According to PBEsol, tetragonal Cd4SSeTe2 (space group No. 121) has an optical absorption threshold at 10 per micron of 2.168 eV, a reflectance (589 nm) of 27.27 %, a n(589 nm) of 3.121, a 589 nm extinction coefficient of 0.425, a n(193 nm) of 1.710 and a 193 nm extinction coefficient of 2.243. At the AK13 level, MgAsP (space group C222) (+0.75% shear strain between [001] and [010]) shows an optical absorption threshold at 10 per micron of 2.885 eV, a reflectance (589 nm) of 25.88 %, a n(589 nm) of 3.071, a 589 nm extinction coefficient of 0.007, a n(193 nm) of 1.972 and a 193 nm extinction coefficient of 2.195. At the mBJ level, tetragonal Cd5S4Se (space group No. 87) (+2% strain applied along the [001] axis) shows an optical absorption threshold at 10 per micron of 3.353 eV, a reflectance (589 nm) of 21.58 %, a n(589 nm) of 2.735, a 589 nm extinction coefficient of 0.002, a n(193 nm) of 1.765 and a 193 nm extinction coefficient of 1.753. At the rev-vdW-DF2 level, InBiSb2S3Te3 (space group Cm) (Cm order with 67% unlike pairs) shows an optical absorption threshold at 10 per micron of 0.762 eV, a reflectance (589 nm) of 58.92 %, a n(589 nm) of 4.522, a 589 nm extinction coefficient of 3.680, a n(193 nm) of 1.290 and a 193 nm extinction coefficient of 1.511. According to PBEsol, InLuGe2O7 (space group C2/m) has an optical absorption threshold at 10 per micron of 4.246 eV, a reflectance (589 nm) of 11.45 %, a n(589 nm) of 2.023, a 589 nm extinction coefficient of 0.000, a n(193 nm) of 2.212 and a 193 nm extinction coefficient of 0.646. At the r²SCAN level, hexagonal SrO (strontium oxide) (space group No. 194) ((11-20) biaxial strain, ε_∥ = +2%, ε_⊥ = 0) shows an optical absorption threshold at 10 per micron of 4.150 eV, a reflectance (589 nm) of 10.73 %, a n(589 nm) of 1.974, a 589 nm extinction coefficient of 0.000, a n(193 nm) of 1.704 and a 193 nm extinction coefficient of 0.741. Experimentally, unstrained SrO (Fm-3m) has a refractive index of 1.871 (at 589 nm). According to DD-RSH-CAM, monoclinic SO3 (sulphur trioxide) (space group No. 14) ((001)-plane biaxial strain: +3%) has an optical absorption threshold at 10 per micron of 11.47 eV, a reflectance (589 nm) of 4.137 %, a n(589 nm) of 1.511, a 589 nm extinction coefficient of 0.000, a n(193 nm) of 1.579 and a 193 nm extinction coefficient of 0.000. At the DD-r2SCANH level, orthorhombic AuS2Cl (space group No. 20) (+1% strain applied along the [100] axis) shows an optical absorption threshold at 10 per micron of 2.252 eV, a reflectance (589 nm) of 33.55 %, a n(589 nm) of 3.749, a 589 nm extinction coefficient of 0.125, a n(193 nm) of 2.242 and a 193 nm extinction coefficient of 0.978.